First-principles data

Compound; Symmetry; Case; Method; Remark; Result
YSc2Al2N5; R3m; -; DFT-PBE; doubtful: it includes the strain energy of another functional's geometry; energy of formation -1.4 eV/atom
SiNb2N3; P-3m1; -; PET-OMat-S (machine-learned potential); -; "elastic constant C44 149.1 GPa; Poisson's ratio (Hill average) 0.272; longitudinal speed of sound in a polycrystal 8.242 km/s; transverse speed of sound in a polycrystal 4.616 km/s; elastic Debye temperature 710.4 K"
CoNi4Si10; I4/mmm; -; SevenNet-l3i5 (machine-learned potential); -; elastic constant C44 32.14 GPa
InBN2; R3m; -; DFT-PBE; -; hole mass (harmonic mean over directions) 0.308 m_e
ZrTi3Ge4Si4; C2; -; DFT-PBE; doubtful: it includes the strain energy of another functional's geometry; energy of formation -0.5 eV/atom
La2YAlO6; P4/mmm; on the lattice of La2ScAlO6; DFT-PBEsol; -; "mean distance to the nearest neighbour 2.045 Å; mean distance from the Y site to its 6 nearest neighbours 2.014 Å"
ordered WS1.5Se0.5; P3m1; -; PBE+D3(BJ); -; static permittivity 12
SrSc2ZrO6; R32; -; DFT-PBE; -; hole mass (harmonic mean over directions) 0.878 m_e
Nb3W3Co6Pt; Cm; -; DFT (LDA); -; density of states within about 0.4 eV of the Fermi level 1.060 states/eV per atom
Fe3NiO4; Pmmm; -; DFT-PBEsol; -; longest distance from O to its first shell of neighbours 2.135 Å
Nb2CuAl; Pmmm; -0.5% biaxial strain in the (001) plane; DFT-r2SCAN; doubtful; mean Fermi velocity 3.807 10⁵ m/s
Fe2NiB3; Cmcm; -; DFT-r2SCAN; -; calculated band gap 0.0 eV
Mg4HfSiO8; F-43m; -; DFT (LDA); -; mean electron mass 0.39 m_e
NbW2C3; P-6m2; P3m1 order with 33% unlike pairs; DFT-PBEsol; doubtful; density of states within about 0.4 eV of the Fermi level 0.297 states/eV per atom
Cd2TeS; P-4m2; -; DFT-PBE; -; calculated smallest direct gap 0.575 eV
KNaSe; F-43m; -; MACE-MPA-0 (machine-learned potential); -; lowest optical phonon at the zone centre (negative if imaginary) 120.1 cm⁻¹